Within r2SCAN, V2MoO8 in Cmm2 (+1% biaxial strain in the (001) plane) is found to have a lowest zone-center optical phonon frequency (negative if imaginary) of -161.6 cm-1, an average high-frequency dielectric constant of 5.863 and a mean long-wavelength refractive index of 2.421.
Within MS-PBEl, TaNb3 in P2/m (lattice parameters set to TaMo3 values) is found to have a theoretical bandgap of 0.00 eV.
Cs2AuH in R-3m was studied in WC, where its elastic-constant Debye temperature TD equals 94.58 K.
Ba3Sr3O2S4 in Cm was studied in SevenNet-0 (machine-learned potential), where its formation enthalpy equals -2.22 eV/atom.
Mg3PdAl3Ge2 in P-62m was studied in r2SCAN, where its formation enthalpy equals -0.39 eV/atom.
Within PET-MAD-S 1.6 (machine-learned potential), Hf2CSe in R-3m (remark: without LO-TO splitting) is found to have a highest-frequency Γ mode without LO–TO splitting of 578 cm-1.
Hf4GeC2P in P-6m2 was studied in r2SCAN, where its cell length a equals 3.362 Å, its c-axis length equals 12.68 Å, its calculated density equals 11.26 g/cm3 and its average distance from each atom to its closest neighbor equals 2.411 Å.
NaRb2TlF6 in R-3 was studied in r²SCAN+rVV10, where its formation enthalpy equals -2.71 eV/atom.